Computed values

Q: What does r2SCAN+rVV10 give for MoPd₃ (0001) (space group No. 166)?
A: The γ_surf is 1.75 J/m2.

Q: What does HSE06 hybrid DFT give for chalcopyrite BeGeAs₂?
A: The calculated minimum direct band gap is 1.69 eV and the calculated SOC-corrected band gap is 1.17 eV.

Task: estimate the r2SCAN meta-GGA result for a dilute Ti solute in Hf4TaN4 (space group I4/m).
Answer: Ti solution enthalpy -0.69 eV, solution energy of Ti referenced to its chemical potential at saturation -0.15 eV and change in crystal volume on incorporating a single titanium impurity -1.1 Å³

Q: What does r2SCAN meta-GGA give for Ti6CN5 (space group C2/m)?
A: The ρ is 5.33 g/cm³, the energy relative to competing phases is -6 meV per atom, the E_coh is 6.78 eV per atom and the DOS at the Fermi level is 0.34 per eV per atom.